## ordered ZrSe₁.₅S₀.₅ (No. 6)
r2SCAN+rVV10 results
volume: 25.0 Å³/atom

## Cu3VS4 (P-43m)
HSE06 hybrid DFT results
calculated E_g^dir: 2.38 eV
ρ: 3.77 g/cm3
ΔE vs. competing phases: -101 meV atom⁻¹
expt.: density 4 g/cm³ (sulvanite, specific gravity, natural mineral)

## KAuSn (No. 12)
r2SCAN meta-GGA results
formation energy per atom: -0.36 eV atom⁻¹

## Li₆UPd₁₂ (No. 148)
r2SCAN meta-GGA results
remark: the magnetic order is undecided
maximum local moment m_max: 1.15 μ_B
μ_0M_s: 0.00 T
absolute spin polarisation at the Fermi level: 0.00 %
E(lowest non-FM order) − E(FM): -3 meV per magnetic atom